DFT results

Fe2B in I4/mcm, (100) surface, 5.0 Å film
functional: HSE06 hybrid DFT
remark: doubtful: it includes the strain energy of another functional's geometry
surface energy: 3.00 J/m²

ScAu5 in P-62m, (10-10) surface, 17.3 Å film
functional: HISS
remark: doubtful: it includes the strain energy of another functional's geometry
surface energy: 1.11 J/m²

VCoGe (vanadium cobalt germanide) in Pnma, orthorhombic, (100) surface plane, 14.9 Å film
functional: HSE12s
remark: doubtful: it includes the strain energy of another functional's geometry
surface energy: 2.03 J/m²

intermetallic AuAg5 in P4/mmm, tetragonal, (110) surface plane, 8.2 Å film
functional: AM05
surface energy: 1.25 J/m²

NbNiAs (niobium nickel arsenide) in Pnma, orthorhombic, (100) surface plane, 12.5 Å film
functional: PET-OMat-S (machine-learned potential)
surface energy: 2.03 J/m²

CsRbPdS2 (cesium rubidium palladium sulfide) in Imm2, orthorhombic, (100) surface plane, 11.0 Å film
functional: HSE06 hybrid DFT
surface energy: 0.61 J/m²

ordered CoGa0.8Al0.2 in P4/mmm, tetragonal, (110) surface plane, 6.0 Å film
functional: HSE06 hybrid DFT
remark: doubtful: it includes the strain energy of another functional's geometry
surface energy: 1.96 J/m²

HfCoSi2 in Cmcm, (001) surface, 13.6 Å film
functional: HSE06 hybrid DFT
remark: doubtful: it includes the strain energy of another functional's geometry
surface energy: 1.77 J/m²

Mg2LaSnGe (magnesium lanthanum tin germanide) in I4mm, tetragonal, (100) surface plane, 13.2 Å film
functional: HSE06 hybrid DFT
remark: doubtful: it includes the strain energy of another functional's geometry
surface energy: 1.07 J/m²

BaCaAs2 in P-6m2, (11-20) surface, 11.8 Å film
functional: HISS+SOC
remark: doubtful: it includes the strain energy of another functional's geometry
surface energy: 0.81 J/m²

HfSnGe2O8 in Cmmm, orthorhombic, (100) surface plane, 9.7 Å film
functional: DFT-LDA
remark: doubtful: it includes the strain energy of another functional's geometry
surface energy: 1.41 J/m²

Sc4CoCu3 in P4/mmm, (110) surface, 4.5 Å film
functional: SevenNet-l3i5 (machine-learned potential)
surface energy: 0.91 J/m²

CaNi4Sb2 (calcium nickel antimonide) in I4/mcm, tetragonal, (101) surface plane, 13.5 Å film
functional: DFT-LDA
remark: doubtful: it includes the strain energy of another functional's geometry
surface energy: 1.45 J/m²

Pt3Sb2 (platinum antimonide) in Ibam, orthorhombic, (110) surface plane, 22.3 Å film
functional: DFT (PBEsol)
surface energy: 1.52 J/m²

TaRuO4 (tantalum ruthenium oxide) in I41md, tetragonal, (110) surface plane, 4.8 Å film
functional: r2SCAN meta-GGA
surface energy: 1.58 J/m²

Ti2VC (titanium vanadium carbide) in P63/mmc, hexagonal, (11-20) surface plane, 7.3 Å film
functional: DFT (PBEsol)
surface energy: 2.30 J/m²

Ti2ZnGe3 (titanium zinc germanide) in Amm2, orthorhombic, (010) surface plane, 5.5 Å film
functional: PET-OMat-S (machine-learned potential)
remark: doubtful: the cells may differ in a second way, such as a distortion that only some of them made, so their differences needn't come from the stated change
surface energy: 1.62 J/m²

intermetallic Ag3Cu7 in P4/mmm, tetragonal, (101) surface plane, 11.2 Å film
functional: DFT (PBEsol)
surface energy: 1.58 J/m²

Sc2As (scandium arsenide) in P4/nmm, tetragonal, (001) surface plane, 7.4 Å film
functional: DFT (PBEsol)
surface energy: 1.19 J/m²

ordered YTe0.5Se0.5 in P4mm, tetragonal, (110) surface plane, 5.8 Å film
functional: PET-OMAD-S (machine-learned potential)
remark: doubtful
surface energy: 0.33 J/m²

intermetallic Co2PtNi2Al5 in P4/mmm, tetragonal, (110) surface plane, 6.0 Å film
functional: r²SCAN+rVV10
surface energy: 2.21 J/m²

In2AlN3 (indium aluminum nitride) in P-3m1, trigonal, (11-20) surface plane, 7.9 Å film
functional: r²SCAN+D4
surface energy: 2.12 J/m²

PdTeSe in P21/m, monoclinic, (010) surface plane, 11.7 Å film
functional: DFT (PBEsol)
surface energy: 0.80 J/m²

Hf2WSi2 (hafnium tungsten silicide) in P4/mbm, tetragonal, (100) surface plane, 9.9 Å film
functional: DFT (PBEsol)
surface energy: 2.81 J/m²

AgCuAl2Te4 (silver copper aluminum telluride) in I-42m, tetragonal, (100) surface plane, 9.1 Å film
functional: PBEsol+D3(BJ)
remark: doubtful: it includes the strain energy of another functional's geometry
surface energy: 1.17 J/m²

intermetallic ZrTiSn in P4/nmm, tetragonal, (101) surface plane, 10.6 Å film
functional: DFT (PBEsol)
surface energy: 2.19 J/m²

Ag2CuInS4 (silver copper indium sulfide) in I-4, tetragonal, (100) surface plane, 14.0 Å film
functional: r2SCAN meta-GGA
surface energy: 0.43 J/m²

NaInSe2 in R-3m, (11-20) surface, 9.9 Å film
functional: LAK
remark: doubtful: it includes the strain energy of another functional's geometry
surface energy: 0.44 J/m²

calcium metagermanate in C2/c, monoclinic, (001) surface plane, 5.4 Å film
functional: HSE06 hybrid DFT
surface energy: 0.87 J/m²

Ti3AgTe6 in R-3, (11-20) surface, 9.8 Å film
functional: DFT (PBEsol)
surface energy: 0.49 J/m²

intermetallic TiW8 in I4/mmm, tetragonal, (110) surface plane, 20.1 Å film
functional: vdW-DF2
remark: doubtful: it includes the strain energy of another functional's geometry
surface energy: 2.60 J/m²

MoNiB2 (molybdenum nickel boride) in P21/m, monoclinic, (010) surface plane, 12.1 Å film
functional: DFT-LDA
remark: doubtful: it includes the strain energy of another functional's geometry
surface energy: 3.74 J/m²